{"compound": "R-3m RbLuO2(0001) on Fm-3m CeO2(111)", "method": "r2SCAN+rVV10 with HSE06 band edges", "ΔE_v (film relative to the substrate) [eV]": 2.02, "ΔE_c (film relative to the substrate) [eV]": 3.71}